| compound | space group | theory | bulk modulus K [GPa] |
|---|---|---|---|
| Nb2Hf4KN9 | No. 63 | DFT-r2SCAN | 79 |
| Si2BP | I-42d | DFT-r2SCAN | 126 |
| Cs4AsSe4 | No. 2 | r2SCAN+rVV10 | 14 |
| BaRuO3 (barium ruthenate) | No. 33 | r2SCAN+U | 69 |
| Au7Li16K6 | No. 225 | DFT-r2SCAN | 23 |
| ScPt5Bi2 | I4/mmm | DFT-PBEsol | 64 |
| ZrNbCoNiSi2 | Pmn21 | DFT-r2SCAN | 202 |
| Ni3CuTe8 | No. 164 | DFT (LDA) | 73 |
| Ga3In8N11 | No. 4 | DFT-r2SCAN | 154 |
| Ta2Ba5O10 | No. 40 | DFT-r2SCAN | 74 |
| Sn2In2Ba3Br2 | No. 194 | r2SCAN+rVV10 | 33 |
| LaAl3 (lanthanum trialuminide) | No. 194 | DFT-r2SCAN | 73 |
| Zr21Y16N40 | No. 166 | DFT-PBEsol | 209 |
| AlBe2SbTe2 | No. 47 | r2SCAN+rVV10 | 44 |
| Ag5Os4Re5Hf12 | No. 123 | DFT-r2SCAN | 179 |
| Pt2SiP2Se | No. 29 | r2SCAN+rVV10 | 170 |